First-principles data

Q: What does r2SCAN give for Th3Sb4 [I-43d]?
A: The lattice constant a is 9.463 Å.
As measured, it has a = 9.353 Å (body-centred cubic).

Q: What does r2SCAN+rVV10 give for the (110) surface of W5Ir4Ni [P4/mmm] (7.7 Å film)?
A: The vacuum work function is 4.9 eV.

Q: What does PBEsol give for Hf3Au2CuAl3 [P-62m, no. 189]?
A: The mean density of states in a window of roughly ±0.2 eV centred on E_F is 0.393 states/eV per atom, the G_H is 70.29 GPa, the Young's modulus (Voigt–Reuss–Hill average) is 182.1 GPa, the C11 is 230.1 GPa, the C12 is 94.21 GPa and the C13 is 123.6 GPa.

Q: What does rVV10 give for a nanosheet of TaSn2PtSe8 [Pm, no. 6] (2L)?
A: The vacuum work function is 5.4 eV.

Q: What does EV93 give for a (110) slab of MgNi2H3 [Cmce, no. 64] (film 6.0 angstroms in thickness)?
A: The vacuum work function is 3.5 eV.

Task: estimate the BEEF-vdW result for Hf3Ti5C2N4 [P1, no. 1].
Answer: mean density of states in a window of roughly ±0.4 eV centred on E_F 0.369 states/eV per atom

Task: estimate the LDA result for a (100) slab of ZrAgAl [I4mm, no. 107] (film 10.6 angstroms in thickness).
Answer: vacuum work function 4.1 eV

Task: estimate the BLYP result for a (11-20) slab of ordered Li3As0.5Sb0.5 [P-6m2, no. 187] (film 11.2 angstroms in thickness).
Answer: VBM depth below vacuum 3.6 eV

Task: estimate the PBEsol result for Y5PtAu4 [P4/mmm, no. 123].
Answer: formation energy per atom -0.9 eV per atom

Q: What does PBEsol give for the (101) surface of Zr2NbSi2 [P4/mbm] (11.4 Å film)?
A: The calculated E_gap is 0.0 eV.

Q: What does MACE-MPA-0 (machine-learned potential) give for Re substituting for Zn in ZnTe [F-43m] (1 in 16)?
A: The energy of substitution is 4.0 eV.

Q: What does BEEF-vdW give for an Al_Ga center in Sc4Pd2CuGa [R-3m, no. 166] (substitution level 1/4)?
A: The mean density of states in a window of roughly ±0.4 eV centred on E_F is 0.765 states/eV per atom.